Calculated properties

## tetragonal BiMgRb [P4/nmm, no. 129], lattice fixed to that of KMgBi
GGA-PBEsol results
elastic constant C13: 18.24 GPa
elastic constant C33: 42.26 GPa
elastic constant C44: 7.53 GPa
Poisson's ratio (Hill average): 0.297
longitudinal speed of sound in a polycrystal: 2.897 km/s
transverse speed of sound in a polycrystal: 1.558 km/s